r2SCAN run on Ca2BiMnO6 (P21/c) finished: maximum local magnetic moment = 2.66 Bohr magnetons, energy of the lowest non-ferromagnetic order relative to the ferromagnetic state = -18 meV per magnetic atom